Calculated properties

r²SCAN gives substitutional C at the Si site near the interface between SiO2 and the polar faces of 4H-SiC (in 4H-SiC, 1.4 Å from C-face SiO2/4H-SiC(000-1) interface 2, site coordinated by 4 C) (remark: one site in one model; one charge is only metastable; the same calculation in HSE06 missed its lab check) a (+1/0) charge transition level above the VBM of 4H-SiC of -0.28 eV and a (0/-1) charge transition level above the VBM of 4H-SiC of 3.00 eV.